DFT results

* trigonal La1 O3 Sc1 in No. 156: DFT-PBE static permittivity 25.8 [observed: La1 O3 Sc1 (Pnma): static permittivity = 30 (298 K)]
* tetragonal Br1 Cl1 Rb2 in No. 123, +3% biaxial strain in the (001) plane: DFT-PBE static permittivity 13.6
* Al1 N1, +1.5% biaxial strain in the (0001) plane, other dimensions held: DFT-PBE static permittivity 9.1 [observed: unstrained Al1 N1 (P63mc): static permittivity = 8.8 (at 10 GHz)]
* cubic Cl6 Cs4 Zn1 in No. 229, at 1.5 GPa: DFT-PBEsol static permittivity 5.3
* trigonal C2 Si1 Ti1 in No. 156: DFT-PBE (remark: doubtful) static permittivity 22.0
* Ga1 N1, +1.5% biaxial strain in the (0001) plane: DFT-PBEsol static permittivity 10.8 [observed: unstrained Ga1 N1 (wurtzite, P63mc): static permittivity = 8.9 (298 K)]
* LiCl in P63mc, -0.8% uniaxial strain along [0001]: DFT-PBE static permittivity 4.8 [observed: unstrained LiCl (Fm-3m): static permittivity = 11 (single crystal, 293 K, at 1 MHz)]
* magnesite (MgCO3) in No. 167, +2% biaxial strain in the (0001) plane: DFT-PBE static permittivity 7.6 [observed: unstrained MgCO3 (R-3c): static permittivity = 8.1 (298 K)]